Task: estimate the optB88-vdW//rev-vdW-DF2 result for the reaction SiH2Cl2* → SiHCl2* + H* on Si-terminated CoSi2(111) precovered with 2.7 Me-amd per nm² (1.49 nm² cell, Me-amd: N,N'-dimethylacetamidinate) (remark: the same calculation in rev-vdW-DF2 missed its lab check on clean surfaces' barriers; the layer has a lower arrangement that the search missed).
Answer: activation barrier from the adsorbed reactant 0.18 eV

Q: What does rev-vdW-DF2 give for the reaction Si2H6* → SiH3SiH2* + H* on Ni-terminated δ-Ni2Si(100) (axes b < a < c) precovered with 2.9 CH2CHCH2 per nm² (cell cross-section 1.05 nm^2) (remark: this method missed its lab check on clean surfaces' barriers; the layer rearranges into a higher form than its reference, and a lower one may exist; it may split as it lands)?
A: The activation barrier from the adsorbed reactant is 0.05 eV.

Task: estimate the RPBE//rev-vdW-DF2 result for the reaction CH3CH2I* → CH2CH2I* + H* on Pt(111) (remark: further bonds break past the saddle).
Answer: activation barrier from the adsorbed reactant 0.34 eV and energy of the transition state relative to the gas-phase reactant 0.18 eV

Q: What does r²SCAN+rVV10//rev-vdW-DF2 give for the loss of one H atom from adsorbed CH3CH2I to the Ru(0001) surface, leaving CH2CH2I* and H*, at a CH2CHCHCH2 precoverage of 2.0 per nm² (cell cross-section 1.02 nm^2) (remark: the same calculation in rev-vdW-DF2 missed its lab check on clean surfaces' barriers; the saddle is mainly another motion than the bond's breaking; further bonds break past the saddle; the top lies below the separated reactants or products)?
A: The activation barrier from the adsorbed reactant is 0.11 eV.

Q: What does RPBE//rev-vdW-DF2 give for MoO2I2(ads) → MoOI2(ads) + O(ads) on Mo(321) at a Si precoverage of 5.4 nm⁻² (cell cross-section 1.11 nm^2) (remark: it may split as it lands)?
A: The activation barrier from the adsorbed reactant is 0.38 eV.

Q: What does r²SCAN+rVV10//rev-vdW-DF2 give for CH3OH* splitting into CH3* and OH* on the (110) facet of D0₂₃-ZrAl3, Al-terminated (remark: the same calculation in rev-vdW-DF2 missed its lab check; a lower path, on which other bonds change too, may exist)?
A: The activation barrier from the adsorbed reactant is 1.36 eV and the energy of the transition state relative to the gas-phase reactant is 0.49 eV.

Task: estimate the optB88-vdW//rev-vdW-DF2 result for Al(N(CH3)2)2Cl* decomposition to Al(N(CH3)2)Cl* and N(CH3)2* on the Al-terminated (10-11) surface of Ni2Al3 (remark: the same calculation in rev-vdW-DF2 missed its lab check).
Answer: activation barrier from the adsorbed reactant 0.98 eV and energy of the transition state relative to the gas-phase reactant -2.51 eV

Q: What does optB88-vdW//rev-vdW-DF2 give for the surface reaction Rh(hfac)(CO)2(ads) → Rh(CO)2(ads) + hfac(ads) on Rh(100) (hfac: hexafluoroacetylacetonate) (remark: the same calculation in rev-vdW-DF2 missed its lab check; the saddle has no imaginary mode on a rigid slab; the barrier may be too low, as DFT didn't follow the whole path)?
A: The activation barrier from the adsorbed reactant is 0.90 eV and the energy of the transition state relative to the gas-phase reactant is -3.33 eV.

Task: estimate the r²SCAN+rVV10//rev-vdW-DF2 result for the reaction Ru(chd)(CO)3* → Ru(CO)3* + chd* on Al-terminated RuAl(100) precovered with 1.2 chd per nm² (1.61 nm² cell, chd: 1,3-cyclohexadiene) (remark: the same calculation in rev-vdW-DF2 missed its lab check on clean surfaces' barriers; a lower path may have been missed; DFT didn't follow the whole path).
Answer: activation barrier from the adsorbed reactant 0.71 eV

Q: What does RPBE//rev-vdW-DF2 give for dissociation of adsorbed SiCl3N(CH3)2 into SiCl2N(CH3)2* and Cl* on Si-terminated Mo5Si3(110) (remark: the saddle is mainly another motion than the bond's breaking; the reactant is unbound in this method, so this means little)?
A: The activation barrier from the adsorbed reactant is 0.87 eV.

Q: What does r²SCAN+rVV10//rev-vdW-DF2 give for the reaction HfH(cyclo[CCHCHCHCH])Cl* → HfHCl* + cyclo[CCHCHCHCH]* on Hf/N-terminated HfN(100) (remark: the same calculation in rev-vdW-DF2 missed its lab check; DFT didn't follow the whole path)?
A: The activation barrier from the adsorbed reactant is 2.07 eV.

Task: estimate the optB88-vdW//rev-vdW-DF2 result for the reaction Ir(CH2CHCHCH2)(Cp)* → Ir(cyclo[CCHCHCHCH])(CH2CHCHCH2)* + H* on Ir(211) precovered with 7.7 CO per nm² (1.82 nm² cell) (remark: the same calculation in rev-vdW-DF2 missed its lab check on clean surfaces' barriers).
Answer: activation barrier from the adsorbed reactant 1.18 eV, energy of the transition state relative to the gas-phase reactant -1.77 eV and energy of the transition state less that on the clean surface, both relative to the gas 2.17 eV

Task: estimate the r²SCAN+rVV10//rev-vdW-DF2 result for the reaction SiH4* → SiH3* + H* on Si-terminated NbSi2(10-12) precovered with 6.5 Br per nm² (1.53 nm² cell) (remark: the same calculation in rev-vdW-DF2 missed its lab check on clean surfaces' barriers; the surface itself rearranges).
Answer: activation barrier from the adsorbed reactant 0.69 eV, reverse activation barrier from the separately adsorbed products 0.96 eV and energy of the transition state relative to the gas-phase reactant 0.48 eV

Task: estimate the rev-vdW-DF2 result for the reaction Ni(CH2CHCH2)(Cp)* → Ni(cyclo[CCHCHCHCH])(CH2CHCH2)* + H* on Ni/Si-terminated NiSi(111) precovered with 3.5 CH3 per nm² (cell cross-section 1.16 nm^2) (remark: this method missed its lab check on clean surfaces' barriers; the layer rearranges into a higher form than its reference, and a lower one may exist; the barrier may be far too high, as the path may not begin at the reactant's lowest pose).
Answer: activation barrier from the adsorbed reactant 1.17 eV

Task: estimate the RPBE//rev-vdW-DF2 result for the dissociation of adsorbed SiH2I2 into adsorbed SiHI2 and H on F-covered, Si-terminated tetragonal MoSi2(112) (14.5 F nm⁻²) (cell cross-section 1.24 nm^2) (remark: the surface itself rearranges; an adsorbed state may be short-lived; the layer has a lower arrangement that the search missed; the layer rearranges into a higher form than its reference, and a lower one may exist; may include a further rebuilding of the surface; the reactant is unbound in this method, so this means little).
Answer: activation barrier from the adsorbed reactant 2.17 eV

Q: What does rev-vdW-DF2 give for the reaction AlI3* → AlI2* + I* on Al-terminated Al3Ti(110) precovered with 10.0 Cl per nm² (1.4 nm² cell) (remark: this method missed its lab check on clean surfaces' barriers; the surface itself rearranges; the layer has a lower arrangement that the search missed; may include a further rebuilding of the surface)?
A: The activation barrier from the adsorbed reactant is 1.37 eV.